Compound, Space group, Functional, Remark, "Energy of mixing ΔE_mix (reference states: Rb4SeTe and K4SeTe, both in space group R-3m) [meV atom⁻¹]"
KRb3SeTe, "R3m, #160", WC, doubtful: it includes the strain energy of another functional's geometry, 8.527